{"formula": "monoclinic titanium(IV) carbonate", "sg": "P2_1/c", "xc": "HSE", "calculated Eg [eV]": 3.5}
{"formula": "RuPt3", "sg": "P4/mmm", "xc": "r²SCAN", "formation energy per atom [eV/atom]": 0.0}
{"formula": "RbLa2CuW4O16", "sg": "P1", "xc": "HSE", "calculated Eg [eV]": 3.2}
{"formula": "hexagonal Nb3Ge2", "sg": "P6_3/mcm", "case": "(10-11) slab", "xc": "r²SCAN", "surface energy per unit area [J/m2]": 2.1}
{"formula": "hexagonal antiperovskite Ba3BiN", "xc": "r²SCAN", "magnetic moment per atom [μ_B/atom]": 0.0}
{"formula": "monoclinic Pt3Sn2Sb4", "sg": "Pm", "case": "(11-2) slab", "xc": "GGA-PBEsol", "surface energy per unit area [J/m2]": 0.9}
{"formula": "trigonal MnSnTeO6", "sg": "P321", "case": "(10-11) slab", "xc": "r²SCAN", "surface energy per unit area [J/m2]": 1.1}
{"formula": "cubic (SF6)7(AsF6)", "sg": "Im-3m", "xc": "HSE", "calculated Eg [eV]": 0.0}